ordered Zr0.5Ti0.5PtCuIn (space group P-4m2) was studied in SG4, where its density of states within about 0.2 eV of the Fermi level equals 0.411 states/eV per atom. MgAgO2 (space group Cmmm) was studied in PBEsol, where its density of states within about 0.2 eV of the Fermi level equals 0.249 states/eV per atom. Within HISS, GaAlNAs (space group R3m) is found to have a density of states within about 0.2 eV of the Fermi level of 0.059 states/eV per atom. Within TPSS, ordered Sn0.25Ge0.125Si0.625 (space group P3m1) (under biaxial strain of +1.6% in the (0001) plane, other dimensions fixed) is found to have a density of states within about 0.2 eV of the Fermi level of 0.067 states/eV per atom, an energy relative to the unstrained cell of 6.065 meV/atom and a mean in-plane stress, positive in tension of 2.497 GPa. Within r2SCAN, intermetallic TiMo5 (space group P-3m1) (remark: doubtful) is found to have a density of states within about 0.2 eV of the Fermi level of 0.481 states/eV per atom. Within MS0, the zirconium tantalum nitride Zr3TaN (space group Pm-3m) is found to have a density of states within about 0.2 eV of the Fermi level of 0.592 states/eV per atom. intermetallic Fe4Ga3 (space group I4/mmm) was studied in BLYP, where its density of states within about 0.2 eV of the Fermi level equals 0.546 states/eV per atom, its spin polarisation near the Fermi level equals -19.34 % and its largest spin moment on one atom equals 2.314 μB. YNi3Au2 (space group P6/mmm) was studied in HSE06, where its density of states within about 0.2 eV of the Fermi level equals 0.422 states/eV per atom. WSi3C4 (space group Amm2) (biaxially strained by -3% in the (001) plane) was studied in LDA, where its density of states within about 0.2 eV of the Fermi level equals 0.247 states/eV per atom. Within LDA, intermetallic Mg4CuAl (space group I422) is found to have a density of states within about 0.2 eV of the Fermi level of 0.387 states/eV per atom. Within rVV10, Nb2TaMo (space group C2/m) is found to have a density of states within about 0.2 eV of the Fermi level of 1.224 states/eV per atom and a mean Fermi velocity of 4.990 10⁵ m/s. Within LAK, the magnesium scandium nitride MgSc2N (space group P6_3/mmc) is found to have a density of states within about 0.2 eV of the Fermi level of 0.890 states/eV per atom.